First-principles data

Q: What does r²SCAN hyperfine tensors give for the ClV⁺ center in 3C-SiC with 3.32% ¹³C and 0.5% ²⁹Si under (0, 0, +1)% strain?
A: The nuclear memories per centre is 0.495.

Q: What does r²SCAN hyperfine tensors give for the NV defect (q = −1) in (+1, +1, 0)%-strained diamond with a single Si in a side position (0.56% of C as C-13, 10% of Si as Si-29)?
A: The nuclear memories per centre is 0.308.